{"compound": "(110) Ta2VFe surface", "space_group": "Fm-3m", "system": "4.3 Å slab", "method": "HSE06 hybrid DFT", "DOS within ~0.2 eV of E_F [states/eV per atom]": 0.503}
{"compound": "(110) Sr4Cu2Al3 surface", "space_group": "C2/m", "system": "11.7 Å slab", "method": "r2SCAN+SOC", "DOS within ~0.2 eV of E_F [states/eV per atom]": 0.630}
{"compound": "(10-11) Ta3In2Se6 surface", "space_group": "R32", "system": "15.1 Å slab", "method": "DFT-LDA", "DOS within ~0.2 eV of E_F [states/eV per atom]": 0.321}
{"compound": "(100) BaNi2SnSb surface", "space_group": "P4/nmm", "system": "9.0 Å slab", "method": "HSE06 hybrid DFT", "remark": "doubtful", "DOS within ~0.2 eV of E_F [states/eV per atom]": 0.599}
{"compound": "(110) Ir2Ni5Ga surface", "space_group": "Fmmm", "system": "4.2 Å slab", "method": "HSE06 hybrid DFT", "DOS within ~0.2 eV of E_F [states/eV per atom]": 0.348, "DOS spin polarization near E_F [%]": -19.80, "largest on-site spin moment [μ_B]": 1.074}
{"compound": "HfTi2Ga2", "space_group": "P4/mbm", "method": "DFT (PBEsol)", "DOS within ~0.2 eV of E_F [states/eV per atom]": 0.975}
{"compound": "(100) CuTiGe surface", "space_group": "I4/mmm", "system": "10.8 Å slab", "method": "DFT-LDA", "DOS within ~0.2 eV of E_F [states/eV per atom]": 0.590}
{"compound": "Sc2NiAl", "system": "(110) film, about 9 Å thick, with Mg for the outermost Al", "method": "DFT (PBEsol)", "DOS within ~0.2 eV of E_F [states/eV per atom]": 0.923}
{"compound": "LaPtAuAl2", "system": "(100)-oriented film, ~9 Å thick, indexed on the ordered crystal's axes", "method": "WC", "DOS within ~0.2 eV of E_F [states/eV per atom]": 0.621}
{"compound": "(001) Hf8Al surface", "space_group": "I4/mmm", "system": "4.3 Å slab", "method": "MS-PBEl", "DOS within ~0.2 eV of E_F [states/eV per atom]": 0.944}
{"compound": "VCrFeSi", "space_group": "F-43m", "method": "r2SCAN+SOC", "remark": "doubtful", "DOS within ~0.2 eV of E_F [states/eV per atom]": 0.504, "largest on-site spin moment [μ_B]": 1.134, "maximum magnitude of the site-projected orbital moment [μ_B]": 0.023}
{"compound": "(11-20) hexagonal close-packed Sn surface", "system": "8.4 Å slab", "method": "vdW-DF2", "remark": "doubtful", "DOS within ~0.2 eV of E_F [states/eV per atom]": 0.511}
{"compound": "(100) SrMgAu5 surface", "space_group": "I-4m2", "system": "14.3 Å slab", "method": "r2SCAN+SOC", "DOS within ~0.2 eV of E_F [states/eV per atom]": 0.280}
{"compound": "(10-10) LaAg3Zn2 surface", "space_group": "P63/mmc", "system": "11.8 Å slab", "method": "vdW-DF-C09", "DOS within ~0.2 eV of E_F [states/eV per atom]": 0.482}
{"compound": "Ti4Mo3", "space_group": "R-3m", "system": "(10-11) surface, 11.3 Å film", "method": "HSEsol", "DOS within ~0.2 eV of E_F [states/eV per atom]": 0.913}
{"compound": "SrIrNiSb2", "system": "(100)-oriented film, thickness ≈ 11 Å, indices referred to the ordered cell, Ru substituted for the outermost Ir", "method": "r2SCAN meta-GGA", "DOS within ~0.2 eV of E_F [states/eV per atom]": 0.674}